rhombohedral Nb₂Mn₃Ni intermetallic (space group #166) was studied in r²SCAN, where its average spin moment per Mn atom including induced moments equals 2.25 Bohr magnetons.

Within r²SCAN, orthorhombic lanthanum tungsten oxide (La₂WO₆) (space group #61) is found to have an average Bader volume per La atom of 18.4 Å^3, an average Bader volume per W atom of 9.0 Å^3 and an average Bader volume per O atom of 14.1 Å^3.